DFT results

Q: What does HSE06 hybrid DFT give for interstitial H complexed with Al-site Mg in α-alumina (charge +1, spin 1/2, about C1 symmetry, nucleus: Al with 6 O at 1.85 to 1.95 Å, 1.92 Å from the atom with the most spin) (remark: this charge is never the stable one; the isotropic part lacks core polarization)?
A: The aluminum-27 A-tensor principal value closest to zero is -14.5 MHz, the intermediate-magnitude principal value of the ²⁷Al hyperfine tensor is -17.6 MHz and the principal ²⁷Al hyperfine coupling of largest magnitude is -17.7 MHz.